First-principles data

When K3Y3HfSe8 [R-3m] is calculated with r2SCAN+rVV10, the formation energy relative to the convex hull is 12 meV per atom, the E_coh is 4.88 eV/atom, the mass density is 4.47 g/cc and the ΔE_f with SOC is -1.943 eV/atom. When Hf5Mn4Ga [P4/mmm] is calculated with r²SCAN, the shortest Hf–Mn bond length is 2.71 Å and the shortest Hf–Ga bond length is 2.85 Å. We ran r2SCAN+rVV10 on Ra2MgAs2 [Ibam] and found that its effective mass of electrons is 0.41 m_e. We ran r²SCAN on LaNi2AsN [Cmcm] and found that its Fermi-level DOS projected onto La 5d orbitals (per eV per La atom) is 0.20, its Fermi-level DOS projected onto La 4f orbitals (per eV per La atom) is 0.13, its Fermi-level DOS projected onto Ni 3d orbitals (per eV per Ni atom) is 0.97, its Fermi-level DOS projected onto As 4s orbitals (per eV per As atom) is 0.037, its Fermi-level DOS projected onto As 4p orbitals (per eV per As atom) is 0.49 and its Fermi-level DOS projected onto N 2p orbitals (per eV per N atom) is 0.54. When CsRbCuBr4 [P2_1] is calculated with r2SCAN+U+rVV10, the magnetic moment per atom is 0.00 Bohr magnetons per atom. When Co3O5F [Pmn21] is calculated with r2SCAN+U, the slope of ln(magnetic moment) vs. ln(volume) is 2.60 and the B is 188 GPa. We ran r²SCAN on YMgAu4 [C2/m] and found that its shortest Mg–Au bond length is 2.87 Å and its shortest Y–Au bond length is 3.00 Å. We ran HSE06 on Cs6SrBr8 [R-3] and found that its calculated band gap E_g is 5.38 eV. When Cu2AuAlSe4 [I-42m] is calculated with r²SCAN, the interband ε_2 at 0.5 eV is 44, the interband ε_2 at 0.75 eV is 22, the interband ε_2 at 1 eV is 11, the interband ε_2 at 1.25 eV is 5.2, the interband ε_2 at 1.5 eV is 2.1 and the interband ε_2 at 2 eV is 0.56. When Ti3Ag2 [I4/mmm] is calculated with r²SCAN (remark: metallic, and in good metals electrons carry most of the heat), the bulk-to-shear modulus ratio is 3.31, the longitudinal wave velocity is 4.87 km s⁻¹, the transverse sound velocity is 2.26 km s⁻¹, the average speed of sound is 2.54 km s⁻¹, the Debye temperature is 294 K and the theoretical minimum κ_L is 0.79 W m-1 K-1. When Mg3TiPt4 [P4/mmm] is calculated with r²SCAN, the bulk resistivity times mean free path along the axis where the product is largest is 15.0 ×10⁻¹⁶ Ω m² and the transport spin polarisation is 1 %. When V2W4Mo [P1] is calculated with r²SCAN, the average Bader volume of V is 10.5 Å³, the average Bader volume of W is 17.2 Å³ and the average Bader volume of Mo is 15.6 Å³.